DFT results

Q: What does GGA-PBE give for ordered SrS₀.₂₅Se₀.₇₅ in R3̄m ([112̄0] axis strained uniaxially by -0.5%)?
A: The lattice constant c is 43.33 angstrom, the crystallographic density Dx is 4.242 g/cc, the mean nearest-neighbour (NN) spacing is 3.107 angstrom, the smallest first-neighbour distance of strontium is 3.063 angstrom, the longest Sr–neighbour distance in the first coordination sphere is 3.139 angstrom and the average transverse strain is 0.129 %.

Task: estimate the rev-vdW-DF2 result for AlB2N3 in P63/mmc.
Answer: V/N 11.3 A^3/atom

Q: What does HSEsol give for chalcopyrite ZnSnP2 in I-42d?
A: The calculated minimum direct band gap is 1.627 eV.
When it is measured, the band gap is 1.66 eV (chalcopyrite, at Γ).

Task: estimate the LDA result for L12 TaIr₃ (+2.25% equibiaxial strain in (001), other strain components zero).
Answer: density of states N(E) averaged over approximately EF ± 0.2 eV 0.409 states/eV per atom and Fermi-surface average of vF 5.678 10⁵ m/s

Q: What does GGA-PBE give for Ga3Ni2 in P-3m1 (on the lattice of Al3Ni2)?
A: The density of states N(E) averaged over approximately EF ± 0.2 eV is 0.284 states/eV per atom, the Drude plasma energy ħω_p averaged over directions is 5.380 eV, the Drude plasma frequency for light polarized in the basal plane is 5.786 eV, the c-axis Drude plasma frequency is 4.455 eV, the direction-averaged ρλ is 13.15 10⁻¹⁶ Ω m² and the product of resistivity and electron mean free path in the ab plane is 11.54 10⁻¹⁶ Ω m².

Q: What does GGA-PBEsol give for Ag1 F3 Li2 in I4/mmm?
A: The reciprocal of the direction-averaged inverse hole effective mass is 1.112 m_0.

Task: estimate the LDA result for PtAgRh3 in R3m.
Answer: V/N 14.1 A^3/atom

Task: estimate the GGA-PBE result for GeSiO4 in Cmmm (remark: without LO-TO splitting).
Answer: maximum zone-center phonon frequency (no LO-TO splitting) 846 cm^-1